Formula & Symmetry & Case & Theory & Remark & Result \\
\hline
zinc-blende InP & - & Fe$_{\mathrm{In}}$, charge q = 0, 2S = 5 & r2SCAN & - & on-site IFC of Fe (isotropic) 8.4 eV/Å² \\
the gas-phase reaction CH3CH(CH3)NH2 → CH3CHCH2 + NH3 & - & - & ωB97M(2)//PBE0-D3(BJ) & not checked against measurements & molar enthalpy of reaction at 298 K 64.8 kJ/mol \\
HCl(ads) + O(ads) → OH(ads) + Cl(ads) on Al/Ir-terminated IrAl(110) & - & - & RPBE//rev-vdW-DF2 & not checked against measurements & ΔE$_{rxn}$ (species adsorbed separately) -0.72 eV \\
amorphous InGaZnO4 (cooled at 270 K/ps) & - & Ga atom (bonded to 4 O at 1.82 to 1.89 Å) (the higher in coupling of 2 such), defect-free, quenched sample 8 & LAK on r2SCAN geometries & such values missed their lab check; a learned potential made the glass & C_Q(⁷¹Ga) 20.2 MHz \\
single V atom on freestanding InSe monolayer with one Se vacancy in the top Se layer & - & - & rev-vdW-DF2 on r2SCAN+rVV10 geometries & the same calculation in r2SCAN+rVV10 missed its lab check & binding energy at the global-minimum site with respect to the free atom, positive if bound 4.10 eV; E$_{TS}$ (through-sheet penetration, free atom = 0) -2.55 eV; energy at the most stable site relative to an adatom on the pristine sheet -2.23 eV; transition-state energy of through-layer migration, adatom on the pristine layer as reference -0.69 eV \\
dissociation of adsorbed CH$_{2}$CCHC into adsorbed CHCCHC and H on Ru(0001) & - & - & harmonic transition-state theory on RPBE//rev-vdW-DF2 & - & log10 k$_{f}$(200 °C) in s⁻¹ 9.0; log10 k$_{f}$(300 °C) in s⁻¹ 9.8; log10 k$_{f}$(400 °C) in s⁻¹ 10.3; log10 of the backward rate constant in site⁻¹ s⁻¹ at 300 °C and unit coverages 6.9 \\
dangling bond on a Ge atom back-bonded to three Ge atoms, with H added, near the interface between SiO$_{2}$ and Ge(001) & - & 0.7 Å from interface 1 on the Ge side & HISS & one site in one model; a lower structure may be missing; not checked against measurements & energy required to remove the H atom to a free neutral atom at fixed defect charge 0 3.19 eV; BE relative to gas-phase atomic H (E$_{F}$ − E$_{V}$ = 0 in Ge, positive = favorable binding) 3.19 eV; energy required to remove H as a free atom with E$_{F}$ at the center of the Ge bandgap 2.96 eV; dissociation energy to release a free H atom with the Fermi level at the CBM of Ge (positive if bound) 2.49 eV \\
Ge(100)-(2×1), with one H on each dimer atom & - & band of the symmetric C-H stretch of CH3 bonded to Si (3 modes per cell) at the reacting site after the step Ge-H* + SiMe3(NMe2) → Ge-SiMe3* + HNMe2, 1.3 nm² cell & rev-vdW-DF2 & the product may have lower forms & average length of the stretching bonds 1.103 Å \\
ZrO$_{2}$, o-phase, Pbca, antipolar & - & in-plane cell vectors of the polar phase's (111) plane scaled by +1% biaxial strain, own orientation of lowest energy & HSE06 on r2SCAN+rVV10 geometries & not checked against measurements & E$_{HOMO}$ − E$_{HOMO}$(polar Pca2_1 film), anion-aligned -0.10 eV; conduction band edge relative to that of the polar Pca21 film, with levels aligned at the anions -0.21 eV \\
amorphous In-Ga-Zn oxide (In:Ga:Zn = 5:1:6) & - & O atom (neighbours Zn at 1.96 Å (which has 4 O), Zn at 2.02 Å (4 O), In at 2.09 Å (4 O), Zn at 2.10 Å (4 O); 2.3 Å from the defect) at an O vacancy (charge 0; the missing O was bonded to 2 In and 2 Zn; nearest metals Zn at 2.1 Å, In at 2.3 Å, Zn at 2.3 Å, In at 2.5 Å and Zn at 2.9 Å) & r2SCAN with half a core hole & such values missed their lab check; a learned potential made the glass; it may ionize in a larger cell & chemical shift of the O K absorption edge onset vs. the same atom with the defect absent -0.57 eV; O K-edge XAS spectral centroid relative to that of the same atom in the absence of the defect -0.21 eV \\
LuPtGa & Pnma & r2SCAN-optimized geometry with lattice parameters b < a < c & LAK & - & product of bulk resistivity and electron mean free path for current along a, with constant mean free path 11.0 ×10⁻¹⁶ Ω m²; (ρ₀λ)_b, constant mean free path 13.7 ×10⁻¹⁶ Ω m²; ρλ along the c axis at constant λ 22.7 ×10⁻¹⁶ Ω m²; ρ×λ figure of merit (constant mean free path, from the isotropic average of the conductivity tensor) 14.4 ×10⁻¹⁶ Ω m² \\
gaseous SnMe3F & - & name: fluorotrimethyltin & ωB97X-D3(BJ) & - & distance from the tin centre to a ligand carbon atom 2.120 Å; Sn–F interatomic distance 1.945 Å; smallest C–Sn–C valence angle 114 deg; θ$_{max}$(C–Sn–C) 115 deg; C-Sn-F bond angle 104 deg \\
free-standing α-Al$_{2}$O$_{3}$ in the corundum structure (R-3c, (01-12) slab, thickness = 8 cation layers) & - & indexed to lattice parameters 4.8, 4.8 and 13.0 Å, clean slab with relaxed in-plane lattice vectors, areas of the bulk-truncated slab & r2SCAN+rVV10 & not checked against measurements; the k-mesh can miss a band edge & electron affinity E$_{vac}$ − E$_{C}$ (bulk E$_{C}$, avg. of both faces) 0.09 eV \\
gas-phase dissociative electron attachment e⁻ + SnMe2I → SnMe2⁻ + I & - & - & ωB97M-V//ωB97X-D3(BJ) & not checked against measurements & thermochemical threshold at 0 K 1.04 eV \\
homogeneous gas-phase protolytic reaction between RuOF$_{4}$ and HCl producing RuOClF$_{3}$ and HF & - & - & transition-state theory with Eckart tunneling on PW6B95-D3(BJ)//ωB97X-D3(BJ) & the same calculation in ωB97M-V missed its lab check on rates; part of the path wasn't followed, so the barrier may be higher & log10(k$_{∞}$/cm³ molecule⁻¹ s⁻¹) at 100 °C -19.0; log10(k$_{∞}$/cm³ molecule⁻¹ s⁻¹) at 200 °C -17.7; log10(k$_{∞}$/cm³ molecule⁻¹ s⁻¹) at 300 °C -16.8; log10(k$_{∞}$/cm³ molecule⁻¹ s⁻¹) at 400 °C -16.2 \\
beta-Si3N4 & P63/m & interstitial As & r2SCAN & - & QTAIM charge of the As atom with the defect in the +3 charge state 1.20 e; QTAIM charge of the As atom with the defect in the +2 charge state 0.84 e; QTAIM charge of the As atom with the defect in the +1 charge state 0.35 e; QTAIM charge of the As atom with the defect in the 0 charge state -0.12 e; QTAIM charge of the As atom with the defect in the -1 charge state -0.70 e; QTAIM charge of the As atom with the defect in the -3 charge state -1.53 e \\